Simulation summary

Formula; Space group; System; Functional; Remark; Result
a-In–Ga–Zn–O with cation ratio In:Ga:Zn = 2:1:1; -; O atom (bonded to 2 In and 1 Zn at 2.06 to 2.18 Å), sample 2, generated by quenching, no defect introduced; r2SCAN with semicore states; "such values missed their lab check; a learned potential made the glass"; C_Q(¹⁷O) 2.10 MHz
InGaZnO₄ in the amorphous phase; -; In atom (bonded to 5 O at 2.01 to 2.28 Å), sample 2, generated by quenching, no defect introduced; HSE06 on r2SCAN geometries; "such values missed their lab check, which had only other elements; a learned potential made the glass; the sign means little, as η is near 1"; C_Q (e²qQ/h) of ¹¹⁵In -222 MHz
Ti(cyclo[CCHCHCHCH])(CH3)2Cp adsorbed on Al-terminated Al3Ti(110); -; -; optB88-vdW//rev-vdW-DF2; the same calculation in rev-vdW-DF2 missed its lab check; formation energy referenced to solid Ti and gas-phase CH₄ and H₂ 10.69 eV
H-terminated Si₀.₇₅Ge₀.₂₅(001)-(2×1) apart from the reaction site, pseudomorphically strained to Si (−1.0%); -; reaction SiH2Cl2(g) → SiH2Cl* + Cl* (dissociative adsorption) at the two atoms of one dimer (bare Ge and bare Ge), 2.36 nm² surface cell; HSE06-D3(BJ)//r2SCAN+rVV10 with a ωB97M-V cluster correction; "r2SCAN+rVV10 missed its lab check on barriers; one random arrangement of the alloy"; "energy barrier measured from the adsorbed state 0.47 eV; transition-state energy relative to the separated reactants -0.06 eV; energy barrier of the reverse step 1.68 eV; overall kinetic barrier (largest cumulative energy climb between any state and a later one) 0.47 eV"
wurtzite-type AlN with magnesium substituted on 8.33% and hafnium on 8.33% of the cation sites; -; (0001) layer biaxially strained by 0%, one quasi-random Al₄₀Mg₄Hf₄N₄₈ structure, one polar domain; r2SCAN+rVV10; not checked against measurements; "piezoelectric tensor component e33 1.91 C/m2; piezoelectric tensor component e31 -0.67 C/m2; piezoelectric tensor component e15 -0.31 C/m2; e31,f -1.40 C/m2"
clean Ru(0001); -; "surface Ru atom (bonded to H and 9 Ru, and to C of the adsorbate; 0.1 Å above the adsorbate-free surface's top heavy atom) beside intact adsorbed HfCp2Cl2, coverage = 0.99/nm2"; r2SCAN ΔSCF on r2SCAN+rVV10 geometries; "its lab check passed, but had no case like this; at best metastable, as a reacted form is lower"; "Fermi-referenced Ru 3d5/2 XPS binding energy calibrated to a single measured peak 279.75 eV; ruthenium 3d5/2 core-electron binding energy shift (ΔCEBE) from the same level in the substrate -0.25 eV; initial-state term of ΔEB(Ru 3d5/2) relative to the substrate line -0.21 eV; Ru 3d5/2 final-state shift vs. the substrate line -0.04 eV"
CuAu-I ordered InGaAs2; P-4m2; Si on Ga's site next to interstitial H, In and Ga in alternate (001) planes (the real alloy is mostly random), charge 0, Cs symmetry, local vibrational mode: the 4th highest of 5; DFT (r2SCAN); -; "ω_harm 379 cm^-1; harmonic LVM frequency ω with ³⁰Si instead of ²⁸Si as the defect Si atom 368 cm^-1"
bare (100) face of TiN; -; "surface Ti atom (bonded to 5 N, and to O of the adsorbate; level with the adsorbate-free surface's top heavy atom; one of 2 alike) beside intact adsorbed CO2, coverage = 0.86/nm2"; r2SCAN on r2SCAN+rVV10 geometries; -; "Bader atomic charge q(Ti) in the electronic ground state 1.91 e; atoms-in-molecules (AIM) charge on Ti with the core vacancy present and its charge counted 1.53 e"